DFT results

## amorphous In-Ga-Zn-O (In:Ga:Zn = 1:3:2), Zn atom (neighbours O at 1.87, 1.89 and 1.90 Å; nearest metal Zn at 2.78 Å; 2.33 Å from the defect) at an O vacancy (charge +2; the missing O was bonded to 1 In, 1 Ga and 2 Zn; nearest metals Ga at 1.9 Å, Zn at 2.3 Å, Zn at 2.3 Å, In at 2.8 Å and Zn at 3.4 Å)
HSE06 on r²SCAN geometries results
remark: such values missed their lab check; a learned potential made the glass
⁶⁷Zn quadrupolar coupling constant C_Q: 53.6 MHz
ηQ: 0.30

## amorphous In-Ga-Zn-O (In:Ga:Zn = 1:1:2), Zn atom (bonded to 5 O; 2.68 Å from the defect) at an O vacancy (charge +2; the missing O was bonded to 4 Zn; nearest metals Zn at 1.9 Å, Zn at 2.2 Å, Zn at 2.4 Å, Zn at 2.7 Å and Zn at 2.9 Å)
HSE06 on r²SCAN geometries results
remark: such values missed their lab check; a learned potential made the glass
⁶⁷Zn quadrupolar coupling constant C_Q: 14.8 MHz

## amorphous In-Ga-Zn-O (In:Ga:Zn = 1:1:4), Zn atom (bonded to 4 O at 1.93 to 1.99 Å), undefected host, quenched structure no. 6
HSE06 on r²SCAN geometries results
remark: such values missed their lab check; a learned potential made the glass
⁶⁷Zn quadrupolar coupling constant C_Q: 12.0 MHz

## amorphous Ga-Zn oxide (Ga:Zn = 1:2), Zn atom (bonded to 4 O at 1.93 to 2.09 Å) (the lower in coupling of 2 such), defect-free, quenched sample 7
DFT-r2SCAN results
remark: such values missed their lab check; a learned potential made the glass
⁶⁷Zn quadrupolar coupling constant C_Q: -16.8 MHz
ηQ: 0.48

## amorphous In-Ga-Zn oxide (In:Ga:Zn = 2:3:1), Zn atom (bonded to 4 O; 2.79 Å from the defect) at an O vacancy holding one H (charge -1; as H on metal; the missing O was bonded to 1 In and 2 Ga; nearest metals In at 1.8 Å, Ga at 1.8 Å, Ga at 2.4 Å, Zn at 2.8 Å and In at 2.9 Å)
DFT-r2SCAN results
remark: such values missed their lab check; a learned potential made the glass; metals trap two of the electrons, and in HSE06 such forms are almost never as stable as charge +1
⁶⁷Zn quadrupolar coupling constant C_Q: 21.2 MHz
ηQ: 0.55

## amorphous In-Ga-Zn oxide (In:Ga:Zn = 2:1:3), Zn atom (bonded to 4 O; to 5 O without the defect; 3.74 Å from the defect) at interstitial H (charge -1; as H on metal; nearest metals Zn at 1.6 Å, Zn at 1.7 Å, Ga at 2.5 Å, Zn at 2.5 Å and Ga at 3.0 Å)
HSE06 on r²SCAN geometries results
remark: such values missed their lab check; a learned potential made the glass; usually not the lowest form at this charge
⁶⁷Zn quadrupolar coupling constant C_Q: 18.4 MHz

## amorphous In-Zn oxide (In:Zn = 2:1), Zn atom (bonded to 5 O; 2.90 Å from the defect) at interstitial H (charge -1; as H on metal; nearest metals Zn at 1.8 Å, In at 1.9 Å, Zn at 2.3 Å, Zn at 2.9 Å and In at 3.5 Å)
HSE06 on r²SCAN geometries results
remark: such values missed their lab check; a learned potential made the glass; usually not the lowest form at this charge
⁶⁷Zn quadrupolar coupling constant C_Q: -23.6 MHz

## gallium zinc oxide (amorphous, 1 Ga per 1 Zn), Zn atom (bonded to 4 O; 2.69 Å from the defect) at interstitial H (charge -1; as H on metal; nearest metals Ga at 1.6 Å, Zn at 1.7 Å, Zn at 2.7 Å, Ga at 2.7 Å and Ga at 3.2 Å)
HSE06 on r²SCAN geometries results
remark: such values missed their lab check; a learned potential made the glass; usually not the lowest form at this charge; includes a lasting rearrangement of the glass
⁶⁷Zn quadrupolar coupling constant C_Q: -31.2 MHz